{"compound": "gas-phase reaction Si(iPr)(OMe)3 → Si(OMe)3 + iPr", "method": "r2SCAN-D4//PBE0-D3(BJ)", "bond dissociation enthalpy at 298 K [kJ/mol]": 334.1}
{"compound": "gas-phase reaction MoOCl4 → MoCl4 + O", "method": "r2SCAN-D4//PBE0-D3(BJ)", "remark": "not checked against measurements", "bond dissociation enthalpy at 298 K [kJ/mol]": 487.4}